Simulation summary

r2SCAN molecular dynamics predicts that a PKA on the Se sublattice of tungsten diselenide (2H polytype, bonded to 3 W, 150-atom supercell at 0 K, r2SCAN+rVV10 lattice, recoil along [0.7 0.3 -1 0.48], 31° off a bond direction, passing 0.9 Å from the Se atom 4.6 Å ahead, single trajectory at 67.5 eV recoil) has a number of vacant Se sites left of 1, a number of vacant W sites left of 0.00, a number of atoms left out of place (interstitial, shifted or on another element's site) of 1, a number of atoms that took a like atom's site of 2 and a final distance of the struck atom from its site of 3.3 Å.